- amorphous InGaZnO4 of low density (5.53 g/cm³), O atom (of a hydroxyl; neighbours Ga at 1.93 Å (which has 4 O), In at 2.22 Å (5 O); H at 0.974 Å; 0.97 Å from the defect) at interstitial H (charge -1; as a hydroxyl; nearest metals In at 2.6 Å, Ga at 2.6 Å, Ga at 3.1 Å, In at 3.3 Å and Ga at 3.4 Å): r2SCAN ΔSCF (remark: a learned potential made the glass; metals trap two of the electrons, and in HSE06 such forms are almost never as stable as charge +1; without the cell's charged background, about 0.2 eV higher per unit of positive charge) O 1s BE shift vs. mean O BE of the defect-free film 2.04 eV